First-principles data

Within RPBE//r²SCAN+rVV10, hydroxylated monoclinic HfO2(-111), with 2.3 terminal OH and 2.3 bridging OH per nm², after replacing 4.6 OH per nm² by Br (1.31 nm² cell) is found to have a shift of the vacuum level from the unmodified surface (against the potential deep in the slab) of 1.11 eV.
initially bare Si0.5Ge0.5(100), with buckled dimers (p(2×2)), after adsorbing 6.5 HCl per nm² (1.23 nm² cell) was studied in rev-vdW-DF2//r²SCAN+rVV10 (remark: a rebuilt layer, which a real surface needn't reach; one random arrangement of the alloy; r2SCAN+rVV10 missed its lab check on level shifts), where its shift of the vacuum level from the unmodified surface (against the potential deep in the slab) equals 0.42 eV.
Within rev-vdW-DF2//r²SCAN+rVV10, OH-terminated β-Ga2O3(010) (5.8 terminal and 5.8 bridging groups per nm²) with 4.4 HCl adsorbed per nm² (1.37 nm² supercell) is found to have a shift of the vacuum level from the unmodified surface (against the potential deep in the slab) of 1.12 eV.
Within HSE06//r²SCAN+rVV10, a rearranged form of amorphous Si3N4 with F and NH, after replacing 2.6 N per nm² by 3 F each (1.16 nm² supercell) (remark: a rebuilt layer, which a real surface needn't reach; one patch of a glass that a learned potential made) is found to have a shift of the vacuum level from the unmodified surface (against the potential deep in the slab) of 0.45 eV.
initially clean Si(100)-p(2×2) with buckled dimers after adsorption of 8.5 Br atoms per nm² (1.18 nm² supercell) was studied in RPBE//r²SCAN+rVV10 (remark: a rebuilt layer, which a real surface needn't reach; r2SCAN+rVV10 missed its lab check on level shifts), where its shift of the vacuum level from the unmodified surface (against the potential deep in the slab) equals 0.42 eV.
Within HSE06//r²SCAN+rVV10, hydroxylated monoclinic ZrO2(-111), with 4.5 bridging OH per nm², after adsorbing 4.5 HCl per nm² (1.33 nm² cell) (remark: a rebuilt layer, which a real surface needn't reach) is found to have a shift of the vacuum level from the unmodified surface (against the potential deep in the slab) of 1.68 eV.
a rearranged form of amorphous InGaZnO4 with OH, after adsorbing 6.9 HF per nm² (1.16 nm² cell) was studied in r²SCAN+rVV10 (remark: a rebuilt layer, which a real surface needn't reach; one patch of a glass that a learned potential made), where its shift of the vacuum level from the unmodified surface (against the potential deep in the slab) equals 0.47 eV.
Within r²SCAN+rVV10, a rearranged form of amorphous Al2O3 with F, after adsorbing 3.6 HF per nm² (1.11 nm² cell) (remark: a rebuilt layer, which a real surface needn't reach; one patch of a glass that a learned potential made) is found to have a shift of the vacuum level from the unmodified surface (against the potential deep in the slab) of -0.13 eV.
hydroxylated wurtzite ZnO(0001), with 5.6 bridging OH per nm², after replacing 0.9 OH per nm² by Cl (1.08 nm² cell) was studied in RPBE//r²SCAN+rVV10 (remark: a rebuilt layer, which a real surface needn't reach; the polar slab has an unscreened field), where its shift of the vacuum level from the unmodified surface (against the potential deep in the slab) equals 0.71 eV.
the previously adsorbate-free (110) face of rutile-structure TiO2 in which 2 bromine atoms take the place of each of 1.7 oxygen atoms per nm² (1.15 nm² supercell) was studied in rev-vdW-DF2//r²SCAN+rVV10 (remark: a rebuilt layer, which a real surface needn't reach; sensitive to the slab's thickness), where its shift of the vacuum level from the unmodified surface (against the potential deep in the slab) equals 0.50 eV.
hydroxylated bixbyite In2O3(111), with 3.4 bridging OH per nm², after replacing 2.3 OH per nm² by Cl (1.78 nm² supercell) was studied in rev-vdW-DF2//r²SCAN+rVV10, where its shift of the vacuum level from the unmodified surface (against the potential deep in the slab) equals 1.24 eV.
Within rev-vdW-DF2//r²SCAN+rVV10, initially clean Ge(100)-p(2×2) with buckled dimers after adsorption of 3.1 H atoms per nm² (1.28 nm² supercell) (remark: r2SCAN+rVV10 missed its lab check on level shifts) is found to have a shift of the vacuum level from the unmodified surface (against the potential deep in the slab) of 0.01 eV.
GaN(10-10) (initially clean) + 1.0 HF(ads) per nm² (0.99 nm² supercell) was studied in rev-vdW-DF2//r²SCAN+rVV10, where its shift of the vacuum level from the unmodified surface (against the potential deep in the slab) equals 0.43 eV.
fluorinated rutile SnO2(110) with 4.7 terminal F/nm² and 4.7 bridging F/nm², plus 4.7 adsorbed HF/nm² (1.29 nm² supercell) was studied in rev-vdW-DF2//r²SCAN+rVV10 (remark: a rebuilt layer, which a real surface needn't reach; sensitive to the slab's thickness), where its shift of the vacuum level from the unmodified surface (against the potential deep in the slab) equals -0.30 eV.
AlN(10-10), with one F on each top Al and one H on each top N, after adsorbing 6.5 HF per nm² (0.93 nm² supercell) was studied in rev-vdW-DF2//r²SCAN+rVV10 (remark: a rebuilt layer, which a real surface needn't reach), where its shift of the vacuum level from the unmodified surface (against the potential deep in the slab) equals -0.72 eV.
4H-SiC(0001), with one H on each top Si atom, after replacing 12.2 H per nm² by F (0.98 nm² supercell) was studied in HSE06//r²SCAN+rVV10 (remark: a rebuilt layer, which a real surface needn't reach; on the hexagonally stacked one of this polytype's two terraces; r2SCAN+rVV10 missed its lab check on level shifts), where its shift of the vacuum level from the unmodified surface (against the potential deep in the slab) equals 2.44 eV.
initially bare InP(110), after adsorbing 2.0 HBr per nm² (1.47 nm² cell) was studied in HSE06//r²SCAN+rVV10 (remark: r2SCAN+rVV10 missed its lab check on level shifts), where its shift of the vacuum level from the unmodified surface (against the potential deep in the slab) equals 0.75 eV.